Calculated properties

hexagonal GaN, F_N-F_N associate, charge +1, spin 1/2, about C1 symmetry, nucleus: Ga with 3 N at 1.93 to 1.96 Å, 3.09 Å from the atom with the most spin | HSE (remark: this charge is never the stable one; the isotropic part lacks core polarization) | smallest-magnitude principal value of the ⁶⁹Ga hyperfine tensor 505 MHz | middle principal value of A(⁶⁹Ga) by magnitude 506 MHz | largest-magnitude principal value of the ⁶⁹Ga hyperfine tensor 593 MHz